Calculated properties

an adlayer of SiF on Rh(100), 1.16 nm² cell
functional: rev-vdW-DF2
Φ at 10.3 adsorbates per nm²: 6.67 eV
Δq_Bader per adsorbate (mean, negative for electron gain) at 10.3 nm⁻²: 0.86 e
Φ at 11.2 adsorbates per nm²: 6.63 eV
Δq_Bader per adsorbate (mean, negative for electron gain) at 11.2 nm⁻²: 0.88 e
Φ at 12.0 adsorbates per nm²: 6.56 eV
Δq_Bader per adsorbate (mean, negative for electron gain) at 12.0 nm⁻²: 0.90 e